Computed values

Q: What does transition-state theory on optB88-vdW//r2SCAN+rVV10 give for the reaction N-H* + Ru(tmm)(CO)3 → N-Ru(CO)3(tmm·H)* (Ru(tmm)(CO)3 = tricarbonyl(trimethylenemethane)ruthenium) at a full inhibitor layer of butanal (bound by butanal → C4H8O*; 0.9 per nm²) on a-Si3N4 with an areal density of 4.3 per nm² for NH2 and 4.3 per nm² for NH (at a gas pressure of 10 Pa, in a 1.16 nm² simulation cell) (remark: not checked against measurements; from a constrained structure, not a true saddle; its edge-sharing tetrahedra may be unusually reactive; one patch of a glass that a learned potential made; the slab has a lower form; the true top may be higher; with estimated vibrations)?
A: The Arrhenius activation energy at 250 °C, relative to the adsorbed state is 0.89 eV, the log10 of the forward rate constant from the adsorbed state (s⁻¹) at 250 °C is 4.6, the log10 kr (reverse reaction, kr in s⁻¹) at 250 °C is 7.6 and the log10(forward TOF / s⁻¹) at 250 °C, without the back reaction is -1.1.